DFT results

Crystal, Symmetry, System, Theory, Remark, Result
CdTe (cadmium(II) telluride), F-43m, "90° Lomer dislocation, dislocation with b = 1/2⟨110⟩ lying along ⟨110⟩ in the (001) slip plane, lowest-lying core structure located, periodic dipole model, 23 Å between cores", DFT (r2SCAN), not checked against measurements; the crystal between the cell's cores is strongly sheared, "prelogarithmic factor Kb²/4π 0.250 eV/Å; volume change per unit dislocation length, Cd/Te core average 2.6 Å³/Å"
BP (boron monophosphide), F-43m, "interstitial-type Frank partial dislocation, Burgers vector 1/3⟨111⟩, line along ⟨110⟩, fault plane (111), core structure: 5/7 ring, with every atom fourfold, dipole array with cores 16 Å apart", DFT (r2SCAN), not checked against measurements, "prelogarithmic factor Kb²/4π 0.687 eV/Å; volume change per unit dislocation length, B/P core average 2.0 Å³/Å"
InN, P63mc, "threading mixed (a+c) dislocation, Burgers vector 1/3⟨11-23⟩, line along [0001], glide plane (1-100), core structure: 5/7 ring, dipole array with cores 21 Å apart", DFT (r2SCAN), not checked against measurements, prelogarithmic factor Kb²/4π 1.353 eV/Å; volume change per unit length of dislocation -3.6 Å³/Å
InAs (indium(III) arsenide), F-43m, "90° Lomer dislocation, Burgers vector 1/2⟨110⟩, line along ⟨110⟩, glide plane (001), core structure: 5/7 ring, dipole array with cores 21 Å apart", DFT (r2SCAN), not checked against measurements; the crystal between the cell's cores is strongly sheared, "prelogarithmic factor Kb²/4π 0.404 eV/Å; volume change per unit dislocation length, As/In core average 2.5 Å³/Å"